{"compound": "bare (0001) face of ruthenium", "system": "reaction benzotriazole → C6H4N3* + H* (by C-H scission), A = 1.01 nm² per cell", "method": "RPBE//r²SCAN+rVV10", "remark": "not checked against measurements", "E(adsorbed products) − E(separated reactants) [eV]": -0.26}
{"compound": "dissociation of adsorbed BHCl into adsorbed BCl and H on Mo(321)", "method": "RPBE//rev-vdW-DF2", "remark": "not checked against measurements", "surface reaction energy ΔE, each adsorbate in its own cell [eV]": -0.72}